First-principles data

formula; symmetry; method; result
Sn2LaCsBr8; P-1, triclinic; r2SCAN+rVV10; "normalized first moment of the occupied Sn 5s projected density of states about the VBM -4.66 eV; number of electrons in occupied 5p states per Sn atom 1.5; number of electrons in occupied 4p states per Br atom 5.4; normalized first moment of the occupied Br 4p projected density of states about the VBM -1.75 eV"
Sr2CaPd3As4; P-4m2; DFT (r2SCAN); calculated bandgap energy 0.00 eV
SnPtPdNi; P4/nmm, tetragonal; DFT (r2SCAN); "optical dielectric constant (real part, 633 nm) -4.9; imaginary part of the dielectric function at 633 nm 17"
CuC6N2H4SCl; Ima2, orthorhombic; r2SCAN+rVV10; calculated bandgap energy 0.82 eV
Sr3Pd8Ag; R3m; DFT (r2SCAN); E_form -0.51 eV per atom
Zn2CuK3F9; C2/m, monoclinic; r2SCAN shifted to the HSE06 gap; "real part of the refractive index for E ∥ b at 589 nm 1.47; refractive index at 589 nm at 31° to the c axis 1.47; refractive index n at 33° from [100] (λ = 589 nm) 1.50"
Bi2Zr3Hf; Cmmm, orthorhombic; DFT (r2SCAN); "mean Bader atomic volume of hafnium 21.7 Å3; mean Bader atomic volume of zirconium 19.0 Å3; mean Bader atomic volume of bismuth 30.2 Å3"
Sn2KCs2Cl7; I4/mmm, tetragonal; r2SCAN+rVV10; "absolute value of the nuclear quadrupole coupling constant of potassium 0.289 MHz; position of the highest-frequency peak in the potassium NQR spectrum 0.145 MHz; zz component of the Sn electric-field-gradient tensor in its principal axis system -0.74 ×10²¹ V/m²; asymmetry parameter η of the Sn EFG tensor 0.00"